First-principles data

Crystal & Space group & Functional & ΔE$_f$ [eV atom⁻¹] \\
\hline
AlY$_4$Sb$_5$ & I4/m, no. 87 & GGA-PBEsol & -0.8 \\
Zn$_4$STe$_3$ & R3m, no. 160 & PET-MAD-S 1.6 (machine-learned potential) & -0.6 \\
ZrIr8 & I4/mmm & MACE-MPA-0 (machine-learned potential) & -0.2 \\
Zn$_4$Pb$_3$CdSe$_8$ & P3m1, no. 156 & HSE & -0.6 \\